According to HSE06@PBE, tetragonal ordered Mg$_{0.5}$Cd$_{0.5}$O (No. 123) has a calculated E$_{g}$ of 1.83 eV.
According to GGA-PBEsol, a Pb-on-Ga substitution in hexagonal ThGa$_{2}$ (No. 191) (under -0.75% of biaxial strain in the (0001) plane, 1 in 16) has a length of lattice vector a of 4.188 angstrom, a lattice parameter c of 4.268 angstrom, a doped-site bond distance d$_{avg}$, averaged over the 3 nearest neighbours of 2.577 angstrom and a volume change per atom of 1.094 %.
According to LDA, the (11-20) surface of AlYO3 (P3m1) (6.6 Å film) has a conduction band minimum below the vacuum level of 1.76 eV.
According to HSE, monoclinic SnGeSb$_{2}$Te$_{5}$(010) surface (No. 8) (6.2 Å film) has a VBM depth below vacuum of 4.80 eV.
According to HSE, AlN(10-10) surface (8.1 Å film) has a calculated E$_{g}$^dir of 3.828 eV. When bulk AlN (2H, P63mc) is measured, the band gap is 6.2 eV (300 K).
At the optB86b-vdW level, CoCuAl (F-43m) (remark: doubtful: it includes the strain energy of another functional's geometry) shows a formation enthalpy of 0.21 eV per atom.
According to GGA-PBE, the (11-20) surface of Al2NP (P3m1) (7.0 Å film) has a VBM depth below vacuum of 5.32 eV.
According to LAK, the (11-20) surface of InGaSb2 (P3m1) (9.1 Å film) has a VBM depth below vacuum of 4.91 eV.